Calculated properties

| compound | symmetry | case | method | remark | result |
|---|---|---|---|---|---|
| amorphous In-Ga-Zn oxide (In:Ga:Zn = 10:1:1) | - | In atom (bonded to 5 O; 3.01 Å from the defect) at an O vacancy holding one H (charge -1; as H on metal; the missing O was bonded to 3 In and 1 Ga; nearest metals In at 1.8 Å, Ga at 1.9 Å, In at 2.4 Å, In at 2.8 Å and In at 3.4 Å) | HSE06 on r2SCAN geometries | such values missed their lab check, which had only other elements; a learned potential made the glass; it may ionize in a larger cell; metals trap two of the electrons, and in HSE06 such forms are almost never as stable as charge +1 | ¹¹⁵In quadrupolar coupling constant C_Q -174 MHz |
| beta-gallium oxide | C2/m, no. 12 | strontium atom occupying a gallium lattice site (SrGa), charge +1, spin 1, on the Ga site with 6 O at a mean 2.00 Å, about Cs symmetry | PBEsol on HSE06 geometries | a lower, rearranged state exists | integrated spin density summed over all Ga sites -0.02 electrons; integrated spin density summed over all O sites 2.00 electrons; integrated spin density summed over all Sr sites 0.02 electrons |
| dissociation of adsorbed Si3H8 into adsorbed SiH3SiHSiH3 and adsorbed H on the Si-terminated (011) surface of IrSi (b < a < c setting) precovered with 5.1 F per nm² | - | 1.57 nm² cell | harmonic transition-state theory on optB88-vdW//rev-vdW-DF2 | the same calculation in rev-vdW-DF2 missed its lab check on clean surfaces' barriers; an adsorbed state may be short-lived; it may split as it lands; the saddle is mainly another motion than the bond's breaking | log10 of the forward rate constant in s⁻¹ at 200 °C 11.5; log10 of the forward rate constant in s⁻¹ at 300 °C 11.6; log10 of the forward rate constant in s⁻¹ at 400 °C 11.8 |
| initially bare Nb(110), after adsorbing 19.6 F per nm² | - | removal of one surface atom as NbF5(g), 0.92 nm² cell | RPBE//r2SCAN+rVV10 | not checked against measurements; a rebuilt layer, which a real surface needn't reach; an upper bound | ΔE_rem (minimum over sites found, any ligands supplied by the surface) -0.31 eV |
| gaseous ZnHPh | - | name: hydrido(phenyl)zinc | G0W0@ωB97X-D3(BJ)//ωB97X-D3(BJ) | - | vertical ionization energy from occupied level 1 (counted from the HOMO, degenerate levels as one) 9.1 eV |
| the reaction HCOOH* → COOH* + H* on Rh(111) precovered with 1.3 (Cp) per nm² | - | 1.57 nm² cell | RPBE//rev-vdW-DF2 | - | barrier height from the adsorbed reactant to the transition state 0.60 eV; reverse activation barrier from the separately adsorbed products 1.09 eV |
| reaction Pt(MeCp)(CH3)3* → Pt(cyclo[C(CH2)CHCHCHCH])(CH3)3* + H* on Pt(111) | - | - | harmonic transition-state theory on optB88-vdW//rev-vdW-DF2 | the same calculation in rev-vdW-DF2 missed its lab check on barriers; an adsorbate's ring lies on the surface, and has nearly left its metal | log10 of the reverse reaction rate per site in s⁻¹ at unit coverages and 300 °C -2.4 |
| Bi_Ti substitutional defect in amorphous Ru50Ti50 | - | mean over sites | RPBE on r2SCAN geometries | not checked against measurements; a learned potential made the glass; only 1 site gave a value | substitutional defect formation energy (bulk Bi and bulk Ti reservoirs) 1.95 eV |
| Si on Hf's site near the interface of HfO2 on Si(001) | - | 2.4 Å into the amorphous HfO2 from interface 2, the lower (001) face of Si against HfO2, at a site bonded to 7 O, Fermi level at the VBM of Si, against Si and hcp Hf | HISS | one site in one model; a hybrid's energy for a metal is a doubtful reference; not checked against measurements | E_f (q = 0) 3.29 eV |
| exchange reaction SnHCl3(g) + SiH4(g) → SnH2Cl2(g) + SiH3Cl(g) | - | - | ωB97M-V//ωB97X-D3(BJ) | - | Eckart transmission coefficient for the highest-energy transition state at 100 °C 1.1; Eckart transmission coefficient for the highest-energy transition state at 200 °C 1; Eckart transmission coefficient for the highest-energy transition state at 300 °C 1; Eckart transmission coefficient for the highest-energy transition state at 400 °C 1 |
| ordered Mg0.75Cd0.25Te | P-43m, no. 215 | beryllium atom occupying a magnesium lattice site (BeMg), an ordered alloy | r2SCAN+rVV10 with HSE06 band edges | - | stable dopant charge state q (the only one) 0.00 e |
| fluorinated bixbyite In2O3(111), with 3.4 F per nm² | - | reaction In(CH3COO)* + F* + CH3COOH(g) → In(CH3COO)2* + HF(g) at a top In atom (originally bonded to 3 O and 3 F), 1.78 nm² cell | HSE06-D3(BJ)//r2SCAN+rVV10 | not checked against measurements; a state may be metastable | reaction energy ΔE for taking up the ligand -0.18 eV |
| initially bare Ge(100), with buckled dimers (p(2×2)), then modified (added O: 1.6 per nm²) | - | recoil ejection of GeO from the surface, kick along the outward normal to the group GeO as a whole with ligands that it shared with its neighbours, which has 3 Ge-Ge, 1 Ge-O and 1 O-Ge bonds to the surface and whose Ge lies 0.82 Å below the highest atom, 1.28 nm² cell at 0 K, one trajectory after a recoil of 6.565 eV | r2SCAN molecular dynamics | - | height gain of the GeO after 14.96 fs 0.540 Å; height gain of the GeO after 30.94 fs 1.02 Å; height gain of the GeO after 51.82 fs 1.52 Å; height gain of the GeO after 75.73 fs 2.02 Å; height gain of the GeO after 101.35 fs 2.52 Å; height gain of the GeO after 135.63 fs 3.02 Å |
| a-Nb2O5 | - | reaction Nb-O + CH3OH → Nb-OCH3 + H-O of one molecule with one Nb-O bond, at one 2.05 Å bond picked for a low transition state, with the attacked Nb bonded to 6 O, and the leaving O to 2 Nb at an angle of 135° to the bond, with the molecule beside it, before it reacts | r2SCAN+rVV10 | a learned potential made the glass | internuclear distance r between the attacked niobium and the leaving oxygen 2.07 Å; internuclear distance r between the attacked niobium and the oxygen of the attacking molecule 2.27 Å; distance between the O of the molecule and the transferred H 0.98 Å; distance between the leaving O and the transferred H 2.77 Å |
| a-InGaO (In:Ga = 1:2) | - | Ga atom (with a share of the trapped electrons; neighbours O at 1.85, 1.92 and 1.92 Å; nearest metal In at 2.57 Å; 5.11 Å from the defect) at an O vacancy holding one H (charge -1; as H on metal; the missing O was bonded to 1 In and 3 Ga; nearest metals Ga at 1.4 Å, Ga at 2.0 Å, Ga at 2.3 Å, In at 3.1 Å and Ga at 3.3 Å) | LAK on r2SCAN geometries | such values missed their lab check; a learned potential made the glass; metals trap two of the electrons, and in HSE06 such forms are almost never as stable as charge +1 | ⁷¹Ga quadrupole coupling C_Q (eQV_zz/h) -24.9 MHz; asymmetry η_Q of the quadrupole coupling tensor 0.09 |
| W self-diffusion along the coincidence interface of W(001) with TiN(001) | - | matched at 8:9 surface cells, rotated by 45°, TiN strained by -0.2% and -0.2% | r2SCAN | this method missed its lab check; an idealized interface | E_vf of W 0.44 eV; SIA formation energy of W 0.84 eV |
| hydroxylated α-Al2O3 (0001) with a bridging OH density of 15.3 nm⁻² | - | reaction O-H* + O-Ta(NtBu)(NEt2)2* → (O)2Ta(NtBu)(NEt2)* + HNEt2 (later ligand exchange; following O-H* + Ta(NtBu)(NEt2)3 → O-Ta(NtBu)(NEt2)2* + HNEt2; the grafted Ta is bonded to one O and two OH of the surface), 1.37 nm² cell | r2SCAN+rVV10 | this method missed its lab check on barriers | activation barrier from the start of the path 0.11 eV; ΔE‡_rev (adsorbed products → TS) 0.03 eV |
| the reaction H2O* → OH* + H* on Al-terminated Ni2Al3(10-11) | - | - | RPBE//rev-vdW-DF2 | - | barrier height from the adsorbed reactant to the transition state 0.30 eV; transition-state energy relative to the gas-phase reactant -0.12 eV |
| reaction CoCp(CO)2* → Co(CO)2* + (Cp)* on Si-terminated CoSi2(111) precovered with 2.7 N(CH3)2 per nm² | - | 1.49 nm² cell | harmonic transition-state theory on r2SCAN+rVV10//rev-vdW-DF2 | the same calculation in rev-vdW-DF2 missed its lab check on clean surfaces' barriers; a lower path may have been missed; the saddle is mainly another motion than the bond's breaking; may be too fast, as any rise to the separated fragments isn't counted; DFT didn't follow the whole path | log10 of the forward rate constant in s⁻¹ at 200 °C 3.4; log10 of the forward rate constant in s⁻¹ at 300 °C 5.3; log10 of the forward rate constant in s⁻¹ at 400 °C 6.6; log10 of the unblocked reaction probability per gas-surface encounter at 300 °C (no blocking by the layer) -0.7 |
| Cl-terminated Si(111) with one Cl per top-layer Si atom | - | etch step (*Si)2SiCl2 + H(g) → (*Si)SiHCl2 + *Si• (H• breaking the Si-Si back bond; once the site has reacted with 1 Cl2), 1.15 nm² cell | r2SCAN+rVV10 | an adsorbed atom starts beneath the surface; includes the strain of a crowded layer; its electronic state is in doubt; the path was followed in a higher electronic state | product-state length of the new Si-H bond 1.47 Å |
| 4H-silicon carbide | - | defect pair of a chlorine atom occupying a carbon lattice site and the carbon self-interstitial (Cl_{C}–C_{i}), on the hexagonal site of C, net spin 0 μB at charge +1 and 1 μB at charge 0, in a metastable form at charge +1 | HISS | it has rearranged away from the named sites; such values missed their lab check | lattice relaxation energy in charge state +1, starting from the relaxed structure of charge state 0 0.57 eV; Huang-Rhys parameter for charge state +1, from the relaxed geometry of charge state 0 8.6; effective phonon energy at charge +1, +1/0 configuration coordinate 61 meV; lattice relaxation energy in charge state 0, starting from the relaxed structure of charge state +1 0.56 eV; Huang-Rhys parameter for charge state 0, from the relaxed geometry of charge state +1 8.1; effective phonon energy at charge 0, +1/0 configuration coordinate 63 meV |
| CH3* → CH2* + H* over Al/Ir-terminated IrAl(110) already carrying 7.8 CH3/nm² | - | 1.02 nm² cell | harmonic transition-state theory on RPBE//rev-vdW-DF2 | - | log10 of the forward rate constant in s⁻¹ at 200 °C 7.1; log10 of the forward rate constant in s⁻¹ at 300 °C 8.2; log10 of the forward rate constant in s⁻¹ at 400 °C 8.9; log10 of the reverse reaction rate per site in s⁻¹ at unit coverages and 300 °C 5.1 |
| a-InGaO (In:Ga = 1:1) | - | O atom (bonded to 2 In and 2 Ga at 1.91 to 2.20 Å), defect-free, quenched sample 6 | r2SCAN with semicore states | such values missed their lab check; a learned potential made the glass | C_Q(¹⁷O) 2.35 MHz |
| aqueous reaction Si(NH2)3-NH2 + OH⁻ (Si–N scission, SiN_x cluster model) | - | 4 further explicit waters, etchant at 1 mol/L, associative path | LC-ωPBE-D3(BJ)/SMD//B3LYP-D4 | this method missed its lab check; the change with temperature is unreliable; ωB97M-V's Si-N barriers are far below those from measured etch rates | log10 of the reaction rate per bond in 1/s from the Eyring equation at 80 °C with 1 M etchant 1.7 |